Simulation summary

We ran HSE06 on Sn4O(PO4)2 (space group I-4) and found that its calculated smallest direct gap is 3.46 eV. When Zn2Si2O3(BO3)2 (space group P-4) is calculated with r²SCAN, of the electrons alone, at long wavelengths, the n_max − n_min is 0.013 and the index of refraction (n) is 1.552.